At the HSEsol level, Au2CoIn2 [P3m1] shows a density of states within about 0.2 eV of the Fermi level of 0.250 states/eV per atom, a spin polarisation near the Fermi level of -12.34 % and a largest spin moment on one atom of 2.023 μB.
At the HSE06 level, CuHfPd [I4mm] shows a density of states within about 0.2 eV of the Fermi level of 0.285 states/eV per atom, a mean Fermi velocity of 6.553 10⁵ m/s, a shear modulus (Hill average) of 66.65 GPa, a Young's modulus (Hill average) of 174.9 GPa, an elastic constant C11 of 203.7 GPa and an elastic constant C12 of 140.9 GPa.
According to LDA (VWN)+SOC, B1 hafnium carbide has a density of states within about 0.2 eV of the Fermi level of 0.139 states/eV per atom.
According to PBEsol, CHfSiW [R3m] has a density of states within about 0.2 eV of the Fermi level of 0.421 states/eV per atom and a mean Fermi velocity of 3.866 10⁵ m/s.
According to PBEsol, AlAsBiP [Pmm2] has a density of states within about 0.2 eV of the Fermi level of 0.270 states/eV per atom.
At the r2SCAN level, ordered CdSe0.5Te0.5 [P4/nmm] shows a density of states within about 0.2 eV of the Fermi level of 0.212 states/eV per atom.
According to PBEsol, a sheet of Hf4Se3Te5 has a density of states within about 0.2 eV of the Fermi level of 0.264 states/eV per atom.
According to BEEF-vdW, FeMn3Ni3 [R3m] (at the lattice parameters of FePt3Ni3) has a density of states within about 0.2 eV of the Fermi level of 1.217 states/eV per atom, a spin polarisation near the Fermi level of -4.80 % and a largest spin moment on one atom of 3.293 μB.
At the PBEsol level, Fe5Si [P-3m1] shows a density of states within about 0.2 eV of the Fermi level of 0.789 states/eV per atom, a spin polarisation near the Fermi level of -16.50 % and a largest spin moment on one atom of 2.323 μB.
According to HSE06, C3HfSiTi3 [R3m] ([0001] axis strained uniaxially by +1%) has a density of states within about 0.2 eV of the Fermi level of 0.259 states/eV per atom, an energy relative to the unstrained cell of 1.247 meV/atom and a uniaxial stress, positive in tension of 3.265 GPa.
According to TPSS, Pd2PtV3 [P4/mmm] ([110] axis strained uniaxially by +0.8%) has a density of states within about 0.2 eV of the Fermi level of 0.872 states/eV per atom.
At the WC level, HfPSbZr [P-6m2] (at the lattice parameters of HfZrAsP) shows a density of states within about 0.2 eV of the Fermi level of 0.215 states/eV per atom.